CrP2, (100) film, ca. 7 Å thick, outermost chromium exchanged for tungsten / PBEsol+SOC / work function 4.63 eV
CsZn2BO3Cl2 in R32, N-on-O substitution, 1 of 12 replaced / r2SCAN+D3(BJ) / net spin moment of the cell 1 μB / largest spin moment on one atom 0.505 μB
Hf3Cu in P4/mmm / MS-PBEl (remark: doubtful: it includes the strain energy of another functional's geometry) / formation energy -0.10 eV per atom
Pd8Zn2P in P4/mmm, Cd substituting for Zn, 1 in 8 / vdW-DF3-opt1 (remark: doubtful: it includes the strain energy of another functional's geometry) / substitution energy 0.17 eV
TiSe in Pnma, (110) slab, slab thickness = 4.5 Å / DFT-PBEsol / surface energy 1.23 J/m²
Ag5Au3Al6 in Amm2 / DFT-PBEsol / volume 16.1 Å³ per atom
ZnTiF6 in Fm-3m, neutral vacant F site, periodic cell with 32 atoms / MVS / net spin moment of the cell 1 μB / largest spin moment on one atom 0.429 μB
ordered Sr0.5Ca0.5Ga2 in F-43m, neutral antisite Sr on the Ca sublattice, supercell size: 48 atoms, reference: pure elements / DFT-PBEsol / formation energy 0.08 eV